r2SCAN predicts that La3Co7C2 (R-3m) has a bulk modulus of 122 GPa.
r2SCAN predicts that Ba6Sr2Ca3 (C2/m) has an electrons per atom (filled shells, Ba 5p) of 6.0 and a band centre from the Fermi level (filled shells, Ba 5p) of -14.72 eV.
r2SCAN+U predicts that bastnäsite (Ce(CO3)F) has a mean Bader charge (Ce) of 2.34 e, a mean Bader charge (C) of 2.39 e, a mean Bader charge (O) of -1.31 e and a mean Bader charge (F) of -0.79 e.
r2SCAN predicts that UCrP (P2_1/m) has a mean Bader basin volume (U) of 19.1 Å³, a mean Bader basin volume (Cr) of 11.4 Å³ and a mean Bader basin volume (P) of 18.0 Å³.
r2SCAN gives YTiZn4 (F-43m) an interband ε2 (0.5 eV) of 51, an interband ε2 (0.75 eV) of 49, an interband ε2 (1 eV) of 29, an interband ε2 (1.25 eV) of 28, an interband ε2 (1.5 eV) of 24 and an interband ε2 (2 eV) of 13.
r2SCAN predicts that Sc4Cu3Zn (Pmmm) has a width of hyperbolic range of 0.00 eV and a mean interband ε2 from 800 to 2500 nm of 20.
r2SCAN shifted to the HSE06 gap predicts that NaLaOsO6 (P312) has a refractive index at 589 nm (across c) of 2.81 and a refractive index at 589 nm (along c) of 3.13.
r2SCAN+rVV10 gives Ba2Cd3Bi4 (Cmce) a calculated band gap of 0.00 eV.